At the ωB97M-V//ωB97X-D3(BJ) level, gaseous V(OOH)Cl3 shows a multiplicity of the electronic ground state of 2.

At the PBEsol + Kubo-Greenwood level, randomly distributed Nb_Ta substitutional defects in Ta (Im-3m, no. 229) (12.0 defects per 100 lattice sites, static lattice, directionally averaged) (remark: spin-orbit coupling, which is left out, would probably raise it) shows an electrical resistivity in the T → 0 limit of 1.6 uOhm cm and a residual resistivity per unit defect concentration of 0.13 μΩ cm per % of sites.

At the r2SCAN+rVV10//rev-vdW-DF2 level, the reaction of adsorbed Zn(C2H5)2 with adsorbed WOF4 to form adsorbed Zn(C2H5)2F and WOF3 on W(110) (remark: this method puts whole depositions too far uphill; an adsorbate has partly split) shows a Δ_rE for separately adsorbed species of -0.58 eV.

At the r²SCAN level, a Ga dangling bond with three N back-bonds and added SH near the SiO2 interface on the polar faces of GaN (0.7 Å inside GaN from interface 1, SiO2/GaN on the (0001) Ga face) (remark: one site in one model; the site was built around H, so may be tight; a lower structure may be missing; the passivant also bonds to other atoms; its depth differs with its charge; not checked against measurements) shows an E_B vs. free SH radical, positive if bound, constant charge 0 of 3.15 eV, a binding energy (positive if bound) relative to a free SH radical, Fermi level at mid-gap of GaN of 2.02 eV and a SH dissociation energy to the free SH radical, Fermi level at the conduction-band edge of GaN of 3.15 eV.